Simulation summary

[DFT-r2SCAN] orthorhombic HfZrIr3Ni3 (Pmm2), superlattice with a 1 + 1 repeat: avg. distance from Zr to its 12 NNs = 2.727 Å